1. tetragonal LaPtGa6 (space group P4/mmm): r2SCAN meta-GGA V/N 19 Å^3/atom
2. orthorhombic BaSrGe (space group Pnma): r2SCAN meta-GGA V/N 36 Å^3/atom
3. In4Ga2O9 (space group C2/c): HSE06 hybrid DFT V/N 12 Å^3/atom
4. orthorhombic AgHBrF (space group Cmc21): r²SCAN+rVV10 V/N 17 Å^3/atom
5. Ra5N3 (space group C2/m): r²SCAN+rVV10 V/N 33 Å^3/atom
6. tetragonal Tl2ZnTe2 (space group P42/mcm): r²SCAN+rVV10 V/N 33 Å^3/atom
7. Li20Al4H7F25 (space group R3): r2SCAN meta-GGA V/N 9 Å^3/atom
8. Ba4O3 (space group Cmcm): r2SCAN meta-GGA V/N 24 Å^3/atom